{"compound": "amorphous SiO2 with 4.1 OH/nm²", "system": "reaction O-[C5H13O2Si]* + RuCp2 → O-Ru(C5H5)* + [C5H13O2Si]C5H5 (RuCp2 = bis(cyclopentadienyl)ruthenium) at a full inhibitor layer of trimethoxy(propyl)silane (bound by Si(nPr)(OMe)3 + H* → SiC5H13O2* + CH4O; 2.8 per nm²), less one molecule per cell,, 1.45 nm² cell, gas at 10 Pa", "method": "transition-state theory on optB88-vdW//r²SCAN+rVV10", "remark": "not checked against measurements; a higher saddle may lie on the way; from a constrained structure, not a true saddle; one patch of a glass that a learned potential made; the separated products may be too high; the slab has a lower form; with estimated vibrations", "log10 of the site-normalized net reaction rate in s⁻¹ at 150 °C, with competing channels neglected": -34.7, "log10 of the site-normalized net reaction rate in s⁻¹ at 250 °C, with competing channels neglected": -28.2, "log10 of the site-normalized net reaction rate in s⁻¹ at 350 °C, with competing channels neglected": -23.8}
{"compound": "reaction TiClBr3(g) → TiBr3(g) + Cl(g)", "method": "PBE0-D3(BJ)//ωB97X-D3(BJ)", "remark": "not checked against measurements", "BDE(0 K) [eV]": 3.80}